Simulation summary

At the HSE06 level, intermetallic BaMgAlSn₂ (I4̄m2) (+2.25% shear strain between [001] and [100]) shows a lowest optical phonon at the zone centre (negative if imaginary) of 41.08 cm⁻¹.
According to SevenNet-l3i5 (machine-learned potential), intermetallic W₂RuPt (I4/mmm) has a lowest optical phonon at the zone centre (negative if imaginary) of 79.38 cm⁻¹.